gaseous SnF4(SMe2), name: (dimethyl sulfide)tetrafluorotin by PBE0-D3(BJ)//ωB97X-D3(BJ) (remark: not checked against measurements) → vertical ionization energy 10.71 eV, adiabatic ionization energy (the cation is in loosely held pieces) 9.19 eV, vertical electron affinity 0.52 eV, adiabatic electron affinity 1.77 eV, anion vertical detachment energy 3.10 eV
gaseous GeHF3, name: trifluorogermane by ωB97M-V//ωB97X-D3(BJ) → vertical ionization energy 14.24 eV
gaseous GaBr3(NHMe2), name: tribromo(dimethylamine)gallium by B2GP-PLYP-D3(BJ)//ωB97X-D3(BJ) (remark: not checked against measurements) → vertical ionization energy 9.89 eV, adiabatic ionization energy 9.26 eV, adiabatic electron affinity 0.78 eV, anion vertical detachment energy 2.35 eV
gaseous nBuNH2, name: butylamine by CCSD(T)//ωB97X-D3(BJ) → vertical ionization energy 9.35 eV, adiabatic ionization energy 8.67 eV
gaseous FSO3H, name: fluorosulfonic acid by PBE0-D3(BJ)//ωB97X-D3(BJ) → vertical ionization energy 12.69 eV, adiabatic ionization energy 11.89 eV
gaseous AlCl2(NMe2), name: dichloro(dimethylamido)aluminium by ωB97M-V//ωB97X-D3(BJ) → vertical ionization energy 8.87 eV
gaseous CS, name: carbon monosulfide by CCSD(T)//ωB97X-D3(BJ) → vertical ionization energy 11.34 eV, adiabatic ionization energy 11.33 eV
gaseous Ru(CO)2(NH3), name: amminedicarbonylruthenium by PBE0-D3(BJ)//ωB97X-D3(BJ) (remark: not checked against measurements) → vertical ionization energy 6.70 eV, adiabatic ionization energy 6.57 eV, vertical electron affinity 0.54 eV, adiabatic electron affinity 0.64 eV, anion vertical detachment energy 0.75 eV